Relaxed structures from a DFT study of the aqueous cleavage of the Hf-N bond of Hf(OH)3-NHHf(OH)3 (a cluster model of the oxidised surface of a nitride of Hf) by HF with H3O⁺; 3 further explicit waters, its parts already together

They can include metastable forms and fragments. Learned potentials proposed many of the starting structures.

An intermediate (1 F, 17 H, 2 Hf, 1 N and 10 O atoms, charge +1, singlet), relaxed in B3LYP-D4 in a continuum of water:
31
pbc="F F F"
O -0.564 2.565 -2.288
Hf -0.781 1.44 -0.653
O 0.257 -1.065 1.88
O -2.379 0.315 -1.196
N 0.59 -0.233 -1.167
Hf 1.843 -1.453 0.342
O 0.339 -3.004 -0.312
O 2.653 0.334 0.895
O 2.65 -2.751 1.579
F 3.046 -1.879 -1.189
O -1.843 3.367 0.049
O -1.041 1.062 1.359
O 1.203 2.339 0.055
O -2.17 -2.292 -0.48
H -0.49 3.506 -2.488
H -0.641 -2.753 -0.363
H -2.724 0.317 -2.1
H 3.111 0.459 1.738
H -0.354 -1.79 2.082
H -2.264 -1.329 -0.719
H 2.816 -3.491 2.17
H -0.306 -0.219 1.745
H -2.233 3.978 -0.596
H -2.423 3.366 0.828
H 1.317 0.164 -1.774
H 0.39 -3.867 0.128
H -0.983 1.716 2.069
H 1.705 2.83 -0.615
H 1.834 1.644 0.434
H 0.081 -0.885 -1.772
H -2.64 -2.393 0.362

The products' complex (1 F, 17 H, 2 Hf, 1 N and 10 O atoms, charge +1, singlet), relaxed in B3LYP-D4 in a continuum of water:
31
pbc="F F F"
O -0.702 1.748 0.544
Hf -0.476 1.084 -1.373
O -1.598 -0.631 -1.154
O 0.096 0.483 -3.528
N 1.03 2.895 -1.778
Hf -0.003 -1.976 2.557
O 1.085 -1.928 0.623
O 0.245 0.241 2.393
O -0.017 -3.955 2.34
F -1.41 -1.895 3.963
O 1.59 -1.848 3.766
O -1.759 -1.513 1.245
O 1.277 0.072 -0.935
O -1.811 2.234 -2.309
H -1.413 2.339 0.83
H -2.382 -0.833 -1.684
H -0.166 1.015 -4.296
H 1.879 2.842 -1.208
H 1.18 -1.115 -0.005
H 1.071 0.647 2.697
H 0.475 -4.593 1.809
H -1.704 -1.173 0.279
H 1.967 -1.058 4.175
H 0.957 0.087 -3.737
H -0.149 0.847 1.671
H 1.08 -2.726 0.073
H 1.34 2.937 -2.754
H 2.18 0.234 -1.237
H -2.557 -1.129 1.64
H 0.599 3.802 -1.575
H -1.905 2.866 -3.031

The products' complex (1 F, 17 H, 2 Hf, 1 N and 10 O atoms, charge +1, singlet), relaxed in B3LYP-D4 in a continuum of water:
31
pbc="F F F"
O 1.554 -1.307 0.218
Hf 1.279 0.061 -1.297
O 2.381 -0.806 -2.721
O 3.284 1.109 -0.783
N 1.113 1.85 -2.874
Hf -2.218 -0.89 2.155
O -1.753 -1.097 4.078
O -2.394 -0.338 -0.006
O -0.596 -2.182 1.303
F -3.244 -2.588 1.976
O -3.775 0.349 2.385
O -0.621 0.652 2.092
O -0.591 -0.568 -1.82
O 0.553 1.5 -0.001
H 2.292 -1.931 0.265
H 4.122 0.659 -0.98
H 3.389 1.526 0.087
H -4.35 0.729 1.707
H -2.944 0.42 -0.253
H -0.153 1.012 1.247
H 0.345 2.495 -2.671
H -1.686 -0.453 -0.733
H 3.005 -0.572 -3.419
H -0.842 -2.995 0.838
H 0.959 1.504 -3.826
H -1.255 -0.596 4.735
H 0.018 0.688 2.82
H -0.763 -1.262 -2.472
H 0.274 -1.841 0.882
H 1.965 2.417 -2.91
H 0.652 2.461 -0.021

The reactants' complex (1 F, 17 H, 2 Hf, 1 N and 10 O atoms, charge +1, singlet), relaxed in B3LYP-D4 in a continuum of water:
31
pbc="F F F"
O 0.026 -0.586 -2.607
Hf 1.804 -0.163 -1.369
O 1.116 -1.918 -0.128
O 2.923 0.171 0.451
N 0.171 1.158 -0.448
Hf -1.667 0.401 0.559
O -3.532 -0.37 1.669
O -2.188 -0.239 -1.322
O -2.685 2.108 0.717
F 1.796 0.209 2.573
O -0.556 1.023 2.417
O 2.641 1.377 -2.292
O -1.028 -1.457 1.17
O 2.828 -1.557 -2.381
H -0.9 -0.498 -2.18
H 1.775 -2.415 0.379
H 2.43 0.182 1.407
H 0.668 1.796 0.181
H -3.709 -1.321 1.751
H 0.031 -1.378 -3.168
H -4.39 0.077 1.595
H -0.151 1.748 -1.225
H 2.685 -2.509 -2.472
H -2.831 0.25 -1.856
H 0.41 0.693 2.513
H -3.289 2.493 1.364
H 3.573 0.891 0.443
H -0.555 1.97 2.628
H 0.286 -1.806 0.458
H -1.07 -1.808 2.07
H 3.388 1.477 -2.895
